Relaxed structures from a DFT study of CoCp(CO)2 adsorbed on TiN(111), with a full layer of NH in the places of the next N

They can include metastable forms and reference structures, such as a clean host or a free molecule. Learned potentials proposed many of the starting structures, and made any amorphous part.

A slab (C7CoH17N48O14Ti48), relaxed in r2SCAN+rVV10 with the first 48 atoms held:
135
Lattice="10.3475 0 0 -5.1737 8.9612 0 0 0 31" pbc="T T F"
O 1.725 0 5
O 6.898 0 5
O -0.862 1.494 5
O 4.311 1.494 5
O 1.725 2.987 5
O 6.898 2.987 5
O -0.862 4.481 5
O 4.311 4.481 5
O -3.449 5.974 5
O 1.725 5.974 5
O -0.862 7.468 5
O 4.311 7.468 5
Ti 3.449 0 5.95
Ti 8.623 0 5.95
Ti 0.862 1.494 5.95
Ti 6.036 1.494 5.95
Ti -1.725 2.987 5.95
Ti 3.449 2.987 5.95
Ti 0.862 4.481 5.95
Ti 6.036 4.481 5.95
Ti -1.725 5.974 5.95
Ti 3.449 5.974 5.95
Ti -4.311 7.468 5.95
Ti 0.862 7.468 5.95
N 0 0 7.17
N 5.174 0 7.17
N 2.587 1.494 7.17
N 7.761 1.494 7.17
N 0 2.987 7.17
N 5.174 2.987 7.17
N -2.587 4.481 7.17
N 2.587 4.481 7.17
N 0 5.974 7.17
N 5.174 5.974 7.17
N -2.587 7.468 7.17
N 2.587 7.468 7.17
Ti 1.725 0 8.389
Ti 6.898 0 8.389
Ti -0.862 1.494 8.389
Ti 4.311 1.494 8.389
Ti 1.725 2.987 8.389
Ti 6.898 2.987 8.389
Ti -0.862 4.481 8.389
Ti 4.311 4.481 8.389
Ti -3.449 5.974 8.389
Ti 1.725 5.974 8.389
Ti -0.862 7.468 8.389
Ti 4.311 7.468 8.389
N 3.449 0.001 9.61
N 8.623 0.001 9.611
N 0.862 1.494 9.611
N 6.036 1.495 9.612
N -1.725 2.987 9.612
N 3.45 2.987 9.611
N 0.862 4.48 9.61
N 6.036 4.48 9.611
N -1.725 5.974 9.61
N 3.45 5.974 9.61
N -4.312 7.468 9.611
N 0.863 7.469 9.609
Ti 0 0.003 10.837
Ti 2.588 1.494 10.834
Ti 7.761 1.496 10.841
Ti 0.003 2.986 10.837
Ti 5.176 2.989 10.839
Ti 2.586 4.482 10.832
Ti 7.758 4.482 10.838
Ti 0.001 5.977 10.828
Ti 5.173 5.976 10.835
Ti -2.586 7.469 10.831
Ti 2.586 7.466 10.831
Ti -0.002 8.96 10.831
N 4.311 1.493 12.05
N -0.863 4.48 12.046
N 1.725 5.976 12.048
N -0.861 7.47 12.047
N 4.311 7.467 12.049
N 1.723 8.959 12.048
N 1.724 0.003 12.051
N -0.861 1.495 12.058
N 1.724 2.987 12.051
N 6.898 2.989 12.06
N 4.314 4.482 12.052
N 6.897 5.974 12.051
Ti 3.449 0.008 13.282
Ti 0.858 1.5 13.299
Ti 6.031 1.498 13.284
Ti 3.441 2.996 13.279
Ti 8.622 2.986 13.296
Ti 0.864 4.491 13.275
Ti 6.043 4.481 13.303
Ti -1.718 5.984 13.272
Ti 3.455 5.976 13.283
Ti -4.3 7.466 13.279
Ti 0.866 7.475 13.285
Ti 3.456 8.957 13.28
N 7.758 1.486 14.347
N 2.587 4.483 14.35
N -2.585 7.47 14.348
N 5.174 0.002 14.358
N 2.587 1.497 14.358
N 0 2.996 14.357
N 5.17 2.986 14.36
N -2.579 4.488 14.354
N -0.001 5.976 14.352
N 5.176 5.976 14.359
N 2.588 7.469 14.357
N 5.174 8.959 14.359
H 7.701 1.353 15.349
H 2.589 1.484 15.373
H 5.064 2.967 15.369
H -0.009 3.093 15.367
H -2.471 4.548 15.362
H 2.558 4.493 15.364
H -0.014 5.961 15.367
H 5.164 5.977 15.374
H 2.574 7.43 15.371
H -2.567 7.464 15.362
H -0.029 8.932 15.372
H 5.202 8.879 15.37
H 7.038 2.996 16.548
H 9.358 1.666 16.74
C 7.642 2.895 17.438
C 8.86 2.196 17.539
O 1.603 4.792 17.538
O -1.93 6.95 17.576
C 0.489 4.551 17.711
C -1.633 5.847 17.735
Co -1.17 4.217 18.001
C 7.382 3.495 18.717
C -0.999 2.353 18.885
H 6.533 4.119 18.95
H -0.073 1.948 19.262
C 8.417 3.127 19.62
H -1.85 3.416 20.655

A slab (C7CoH17N48O14Ti48), relaxed in r2SCAN+rVV10 with the first 48 atoms held:
135
Lattice="10.3475 0 0 -5.1737 8.9612 0 0 0 31" pbc="T T F"
O 1.725 0 5
O 6.898 0 5
O -0.862 1.494 5
O 4.311 1.494 5
O 1.725 2.987 5
O 6.898 2.987 5
O -0.862 4.481 5
O 4.311 4.481 5
O -3.449 5.974 5
O 1.725 5.974 5
O -0.862 7.468 5
O 4.311 7.468 5
Ti 3.449 0 5.95
Ti 8.623 0 5.95
Ti 0.862 1.494 5.95
Ti 6.036 1.494 5.95
Ti -1.725 2.987 5.95
Ti 3.449 2.987 5.95
Ti 0.862 4.481 5.95
Ti 6.036 4.481 5.95
Ti -1.725 5.974 5.95
Ti 3.449 5.974 5.95
Ti -4.311 7.468 5.95
Ti 0.862 7.468 5.95
N 0 0 7.17
N 5.174 0 7.17
N 2.587 1.494 7.17
N 7.761 1.494 7.17
N 0 2.987 7.17
N 5.174 2.987 7.17
N -2.587 4.481 7.17
N 2.587 4.481 7.17
N 0 5.974 7.17
N 5.174 5.974 7.17
N -2.587 7.468 7.17
N 2.587 7.468 7.17
Ti 1.725 0 8.389
Ti 6.898 0 8.389
Ti -0.862 1.494 8.389
Ti 4.311 1.494 8.389
Ti 1.725 2.987 8.389
Ti 6.898 2.987 8.389
Ti -0.862 4.481 8.389
Ti 4.311 4.481 8.389
Ti -3.449 5.974 8.389
Ti 1.725 5.974 8.389
Ti -0.862 7.468 8.389
Ti 4.311 7.468 8.389
N 3.449 0 9.61
N 8.623 0 9.61
N 0.861 1.494 9.61
N 6.037 1.494 9.609
N -1.725 2.988 9.611
N 3.449 2.988 9.609
N 0.862 4.481 9.611
N 6.037 4.482 9.612
N -1.725 5.974 9.612
N 3.45 5.974 9.61
N -4.312 7.468 9.611
N 0.862 7.467 9.61
Ti 0 0.003 10.834
Ti 5.176 0.002 10.83
Ti 2.584 1.496 10.83
Ti 7.758 1.494 10.833
Ti -0.001 2.989 10.837
Ti 5.174 2.985 10.832
Ti -2.584 4.484 10.841
Ti 2.589 4.482 10.833
Ti 0 5.973 10.836
Ti 5.175 5.976 10.838
Ti -2.588 7.466 10.837
Ti 2.588 7.467 10.832
N 1.722 0.001 12.049
N 6.897 0.002 12.049
N -0.862 1.494 12.05
N 4.314 1.496 12.046
N 1.724 2.988 12.05
N 4.311 4.482 12.049
N -0.862 7.465 12.047
N 6.897 2.985 12.051
N -0.863 4.483 12.059
N -3.447 5.976 12.059
N 1.726 5.974 12.051
N 4.313 7.468 12.052
Ti 3.454 0.01 13.263
Ti 8.626 0.002 13.276
Ti 0.869 1.494 13.287
Ti 6.038 1.499 13.296
Ti -1.719 2.984 13.283
Ti 3.45 2.994 13.277
Ti 0.862 4.484 13.286
Ti 6.034 4.484 13.279
Ti -1.723 5.974 13.307
Ti 3.445 5.98 13.29
Ti -4.308 7.469 13.297
Ti 0.864 7.477 13.277
N 5.172 0.002 14.348
N 2.589 1.493 14.347
N -2.582 7.475 14.35
N 0.002 0.001 14.359
N 7.763 1.493 14.358
N 0.003 2.984 14.356
N 5.173 2.99 14.356
N 2.586 4.481 14.357
N 7.759 4.475 14.358
N 0.002 5.981 14.362
N 5.17 5.973 14.358
N 2.586 7.469 14.35
H 10.303 0.014 15.372
H 7.75 1.448 15.372
H 2.606 1.513 15.36
H -0.002 2.971 15.371
H 5.126 2.969 15.37
H 7.676 4.355 15.362
H 2.599 4.454 15.372
H 5.154 5.945 15.372
H 0.08 6.023 15.373
H 2.578 7.493 15.364
H -2.503 7.593 15.353
H -0.069 8.899 15.36
H -1.81 5.848 16.507
H -3.641 7.657 17.27
O 3.857 1.919 17.482
C -1.887 6.304 17.483
O 1.887 8.283 17.532
C 3.999 0.796 17.699
C 0.754 8.196 17.727
C -2.844 7.26 17.883
Co -0.928 8.093 18.045
H -0.14 5.458 18.592
C -1.002 6.109 18.589
C -2.572 7.632 19.248
C -1.449 6.904 19.691
H -3.128 8.357 19.821
H -0.988 6.96 20.664
